First-principles data

Formula	Space group	Case	Method	Density of states within about 0.4 eV of the Fermi level [states/eV per atom]
Al<sub>2</sub>Ga<sub>2</sub>N<sub>3</sub>P	P3m1, No. 156	neutral Li interstitial, 32-atom cell	PBEsol	0.117
BiRh<sub>4</sub>ZrLi<sub>2</sub>	R-3m, No. 166	-	PBEsol	0.320